Simulation summary

Crystal	Space group	Functional	Result
tetragonal Pt2AuGa2	P4/mbm	DFT-r2SCAN	interband ε2 (3 eV) 13; interband ε2 (5 eV) 8.0
monoclinic LaY3Sc4O12	Pm	r2SCAN + spin-orbit coupling	valence spin splitting 0.00 meV; conduction spin splitting 0.00 meV
Y12MgFe6	Im-3	DFT-r2SCAN	site moments (Y) -0.15 μB; site moments (Mg) -0.03 μB; site moments (Fe) 2.25 μB
orthorhombic Am2(CO3)2(C2O4)·2H2O	Amm2	DFT-r2SCAN	nearest neighbours (H–O) 0.97 Å; nearest neighbours (C–O) 1.25 Å; nearest neighbours (Am–O) 2.47 Å